Calculated properties

gas-phase dissociation ZrCpBr3⁻ → ZrCpBr2 + Br⁻ by ωB97M-V//ωB97X-D3(BJ) (remark: not checked against measurements) -> dissociation energy at 0 K 2.13 eV
gas-phase dissociation HfPhCl3⁻ → HfCl3⁻ + Ph by ωB97M-V//ωB97X-D3(BJ) (remark: not checked against measurements) -> dissociation energy at 0 K 3.50 eV
unimolecular dissociation pathway SnCl3(OH)⁻ → OH⁻ + SnCl3 in vacuum by ωB97M-V//ωB97X-D3(BJ) (remark: not checked against measurements) -> dissociation energy at 0 K 4.14 eV
gas-phase dissociation SnH2(py)⁻ → SnH(py) + H⁻, py: pyridine by ωB97M-V//ωB97X-D3(BJ) (remark: not checked against measurements) -> dissociation energy at 0 K 2.59 eV
the gas-phase dissociation AlH2(NEtMe2)⁺ → AlH(NEtMe2) + H⁺ by ωB97M-V//ωB97X-D3(BJ) (remark: not checked against measurements) -> dissociation energy at 0 K 10.91 eV
dissociation of CF3CF2CH3⁺ into CH3CF2 and CF3⁺ in the gas phase, parent molecule: 1,1,1,2,2-pentafluoropropane by ωB97M-V//ωB97X-D3(BJ) (remark: not checked against measurements) -> dissociation energy at 0 K 1.67 eV
unimolecular dissociation pathway RuCl3(OH)⁻ → OH⁻ + RuCl3 in vacuum by ωB97M-V//ωB97X-D3(BJ) (remark: not checked against measurements) -> dissociation energy at 0 K 4.84 eV
the gas-phase dissociation SOF3⁺ → SOF2 + F⁺ by ωB97M-V//ωB97X-D3(BJ) (remark: not checked against measurements) -> dissociation energy at 0 K 9.67 eV
gas-phase dissociation MoOCl(OMe)⁻ → MoCl(OMe)⁻ + O by ωB97M-V//ωB97X-D3(BJ) (remark: not checked against measurements) -> dissociation energy at 0 K 6.79 eV
gas-phase dissociation ZrCl3(O2CH)⁺ → ZrCl3 + O2CH⁺ (rearranged) by ωB97M-V//ωB97X-D3(BJ) (remark: not checked against measurements) -> dissociation energy at 0 K 2.16 eV
gas-phase dissociation HfCl2(OMe)⁻ → HfCl(OMe)⁻ + Cl by ωB97M-V//ωB97X-D3(BJ) (remark: not checked against measurements) -> dissociation energy at 0 K 5.31 eV
the gas-phase dissociation WCp(CO)(NO)⁻ → W(CO)(NO) + Cp⁻ by ωB97M-V//ωB97X-D3(BJ) (remark: not checked against measurements; the double hybrid and the other functionals disagree) -> dissociation energy at 0 K 5.02 eV